Calculated properties

Within HISS, Al on In's site near the interface of amorphous HfO2 on amorphous In2O3 (3.0 Å into the amorphous In2O3 from interface 1) (remark: one site in one model; a metastable level in HSE06; the same calculation in HSE06 missed its lab check) is found to have a transition level above valence band of amorphous In2O3 (+1/0) of 1.37 eV.
gaseous IrMe3⁻ (anion of: trimethyliridium) was studied in ωB97M-V//ωB97X-D3(BJ), where its ground-state spin multiplicity equals 2.
the gas-phase dissociation WOCl4(NCMe)⁻ (in loosely held pieces) → WOCl3(NCMe) + Cl⁻ (NCMe: acetonitrile) was studied in ωB97M-V//ωB97X-D3(BJ) (remark: not checked against measurements), where its dissociation energy at 0 K equals 2.38 eV.
Within PBEsol ΔSCF on HSE06 geometries, a Si atom (bonded to 4 O at 1.61 to 1.63 Å; 4.9 Å from the defect's centre; 5.0 Å into the amorphous SiO2 from the interface) at a Si dangling bond (backed by three O) (charge 0; spin moment 1 μB; 4.3 Å into the amorphous SiO2 from the interface) in a stack of SiO₂/Si(110) (remark: atoms' shifts narrowly missed their lab check; one small model of the interface; the frozen core made Si's shifts 12% too large in test molecules; includes this model's interface dipole) is found to have an initial-state part of the Si 2p shift (relative to the mean line inside the Si without the defect) of 1.44 eV and a final-state (screening) part of the Si 2p shift (relative to the mean line inside the Si without the defect) of 2.25 eV.
CHCHCHCHCH(a) → CHCHCHCHC(a) + H(a) on the Ru(0001) facet was studied in RPBE//rev-vdW-DF2, where its activation barrier from the adsorbed reactant equals 0.14 eV.
The etch step (*Si)2(*SiF)CF + HF(g) → (*Si)2CHF + *SiF2 (HF breaking the C-Si dimer bond; C in place of the reacting Si atom) on Si(100)-(2×1), with one F on each dimer atom (1.18 nm² cell) was studied in r2SCAN+rVV10 (remark: its k-points omit Γ, so the gap may be too wide), where its highest occupied level of the slab (before the step, relative to vacuum) equals -6.78 eV, its lowest unoccupied level of the slab (before the step, relative to vacuum) equals -5.40 eV, its highest occupied level of the slab (after the step, with any gaseous product gone, relative to vacuum) equals -6.67 eV and its lowest unoccupied level of the slab (after the step, with any gaseous product gone, relative to vacuum) equals -5.21 eV.
Al(N(CH₃)₂)2I/Al₃Ta(110) (Al-terminated) was studied in rev-vdW-DF2 (remark: this method missed its lab check), where its adsorption energy (negative if bound) equals -3.22 eV and its formation energy (against Al(s), CH4(g), NH3(g), HI(g) and H2(g)) equals -0.92 eV.
The Zn–N complex (Zn(Sn)–N(O)) in rutile SnO₂ [P4₂/mnm] (charge +3, atom: O with 1 N at 1.28 Å and 2 Sn at 2.35 to 2.40 Å, 1.3 Å from the defect) was studied in PBEsol ΔSCF on r2SCAN geometries (remark: such values missed their lab check; less sure, as charge may have moved towards the hole), where its core-level O 1s binding-energy shift (relative to the perfect crystal) equals 3.48 eV.
Within r2SCAN+rVV10, an isolated slab with 16 metal-atom layers built from bulk P42/nmc ZrO₂ in the (112) orientation (bare slab, Miller indices for a 3.6 × 3.6 × 5.2 Å cell) (remark: not checked against measurements) is found to have a spacing between cation layers 7 and 8 (counted from the surface, mean of both faces) of 1.823 Å and a spacing between cation layers 8 and 9 (counted from the surface, mean of both faces) of 1.819 Å.
A Fe-on-Ru substitution (Fe(Ru)) in AlRu [Pm3̄m] (chemical-potential range limited by precipitation of the pure elements or by vacancies forming spontaneously, without other compounds as competing phases) was studied in optB86b-vdW on r2SCAN geometries (remark: not checked against measurements), where its solution energy (Ru-rich, Fe from bulk Fe) equals 0.58 eV and its solution energy (Al-rich, Fe from bulk Fe) equals -0.67 eV.
Within TASK on r2SCAN geometries, 3C-SiC (F-43m) at a substitutional Al doping level of 4.5×10²⁰/cm³ (0.926% of Si sites) (non-SOC calculation, ordered array of neutral impurities, host at its undoped r2SCAN lattice constants) (remark: not checked against measurements) is found to have a Fermi level below the valence band edge (undoped host with as many holes in jellium) of 0.068 eV.
PbTiO₃ (perovskite) ((001)-oriented film under -3% biaxial strain, space group P4mm) was studied in r2SCAN+rVV10 (remark: not checked against measurements; functionals give different forms of the perovskite cell), where its share of O in the valence band edge equals 0.66, its share of Pb in the valence band edge equals 0.33 and its share of Ti in the conduction band edge equals 0.98.